Computed values

[r²SCAN with a full core hole] a-InGaZnO4, O atom (neighbours Ga at 1.96 Å (which has 4 O), Ga at 2.00 Å (4 O), Ga at 2.02 Å (5 O), In at 2.17 Å (5 O); 2.41 Å from the defect) at an O vacancy (charge +2; the missing O was bonded to 1 In, 2 Ga and 1 Zn; nearest metals In at 2.3 Å, Zn at 2.3 Å, Ga at 2.4 Å, Ga at 2.7 Å and Ga at 2.9 Å), spectrum broadened by 1 eV, photon energies calibrated using the experimental ZnO peak (remark: not checked against measurements; a learned potential made the glass; includes a lasting rearrangement of the glass): X-ray absorption cross-section σ at O K-edge peak 1 of 3 = 1.41 Mb, O K-edge absorption cross section at the 2nd of 3 peaks = 0.89 Mb, O K-edge XANES intensity at the top of peak 3 of 3 (as a cross section) = 0.40 Mb